r²SCAN+rVV10 gives the reaction P-O + NH3 → P-NH2 + H-O of one molecule with one P-O bond in BPSG (Si28B6P4O75 model, Si:B:P = 14:3:2) (at one 1.58 Å bond picked as typical, with the attacked P bonded to 4 O, and the leaving O to 1 B and 1 P at an angle of 140° to the bond, in the product) (remark: the glass is a bond-switching model; other bonds change too) a P(attacked)–O(leaving) distance of 3.37 Å, a distance of the molecule's nitrogen atom from the attacked phosphorus atom of 1.59 Å, a distance between the attacking molecule's nitrogen and the transferring hydrogen of 3.53 Å and an O(leaving)–H(transferred) distance of 0.99 Å.
r²SCAN+rVV10 predicts that the reaction P-O + HF → P-F + H-O of one molecule with one P-O bond in P-doped silica glass (PSG, atomic P/Si = 1/8, Si32P4O74 supercell) (in the transition-state structure for one 1.58 Å bond of the attacked PO4 unit, selected for a low-energy TS, the leaving O bridging 2 P at an angle of 132°) (remark: the glass is a bond-switching model; other bonds change too; the highest of 3 saddles; the H passes by way of another atom; a higher saddle may lie on the way) has a P(attacked)–O(leaving) distance of 2.43 Å, a distance of the molecule's fluorine atom from the attacked phosphorus atom of 1.55 Å, a distance between the attacking molecule's fluorine and the transferring hydrogen of 3.25 Å and an O(leaving)–H(transferred) distance of 1.45 Å.